Calculated properties

Task: estimate the DFT-r2SCAN result for HfNb2Si2 in P4/mbm.
Answer: spectral reflectance R(λ) at 450 nm 47 %, spectral reflectance R(λ) at 550 nm 52 %, spectral reflectance R(λ) at 633 nm 53 % and spectral reflectance R(λ) at 650 nm 53 %

Q: What does r²SCAN+U give for Pb2CoNpO8 in Cmmm, No. 65?
A: The absolute local spin moment on Co including SOC is 2.61 Bohr magnetons and the absolute local spin moment on Np including SOC is 0.96 Bohr magnetons.

Q: What does r²SCAN+U give for Ca2MoF8 in C2/m, No. 12?
A: The net magnetization is 0.15 T.

Task: estimate the DFT-r2SCAN result for Ca2Au6In3 in Cmmm.
Answer: optical absorption per unit volume of a small spherical particle in water between 400 and 700 nm 21 μm²/μm³ and optical absorption per unit volume of a small spherical particle in water between 700 and 1350 nm 3.2 μm²/μm³

Task: estimate the DFT-r2SCAN result for KBa3NbO6 in R-3c, No. 167.
Answer: principal EFG component Vzz at the O site -0.89 ×10²¹ V/m², EFG asymmetry parameter η at the O site 0.72, modulus of the oxygen nuclear quadrupole coupling e²Qq/h 0.549 MHz and highest-frequency O NQR line 0.152 MHz

Q: What does DFT-r2SCAN give for Ni3Cu4Zn in C2/m?
A: The plasma frequency is 5.25 eV, the RMS Fermi velocity is 4.73 ×10⁵ m/s, the figure of merit ρ0λ is 8.90 ×10⁻¹⁶ Ω m², the minimum plasma energy ħω_p is 4.81 eV, the largest principal value of ωp is 5.55 eV and the ρλ product along the best axis is 7.22 ×10⁻¹⁶ Ω m².

Task: estimate the DFT-r2SCAN result for Ti4Ta2Ge5 in Ibam.
Answer: volume 16.2 Å³ per atom

Task: estimate the r²SCAN+rVV10 result for FePd2Te6 in C2/m, No. 12.
Answer: mean net atomic charge of Fe from Bader analysis 0.55 e, mean net atomic charge of Pd from Bader analysis -0.16 e and mean net atomic charge of Te from Bader analysis -0.04 e

Q: What does r²SCAN+rVV10 give for PaSn2Se4 in Pbam, No. 55?
A: The minimum tin–selenium bond distance d_min is 2.76 angstrom and the minimum protactinium–selenium bond distance d_min is 2.85 angstrom.

Q: What does DFT-r2SCAN give for Hf2ZrTi3N6 in C2/m?
A: The real part of the dielectric function at 633 nm is -11 and the imaginary permittivity ε″ at 633 nm is 3.4.

Q: What does r²SCAN+rVV10 give for HfZrBiSb in P-6m2, No. 187?
A: The Fermi-level density of states is 0.35 per eV per atom.

Q: What does DFT-r2SCAN give for Cs3EuF7 in Cm?
A: The VBM offset between the two spin channels is 0.13 eV and the opposite-spin CBM relative to the overall CBM is 3.82 eV.

Q: What does DFT-r2SCAN give for Ni10GaB3 in Fm-3m, No. 225?
A: The Fermi-level density of states is 0.52 per eV per atom.

Task: estimate the r²SCAN+rVV10 result for RbV5Te8 in C2/m, No. 12.
Answer: 5p orbital population per Te atom (occupied states) 4.5 and tellurium 5p band centre (filled states only, Fermi level at zero) -2.94 eV

Task: estimate the r²SCAN+rVV10 result for K2Cd2TeSe2 in C2/m, No. 12.
Answer: volume 32.9 Å³ per atom

Q: What does DFT-r2SCAN give for La3ScSn2 in Immm, No. 71?
A: The principal EFG component Vzz at the Sc site is -2.22 ×10²¹ V/m², the EFG asymmetry parameter η at the Sc site is 0.90, the modulus of the scandium nuclear quadrupole coupling e²Qq/h is 11.8 MHz, the highest-frequency Sc NQR line is 2.31 MHz, the principal EFG component Vzz at the Sn site is 6.15 ×10²¹ V/m² and the EFG asymmetry parameter η at the Sn site is 0.07.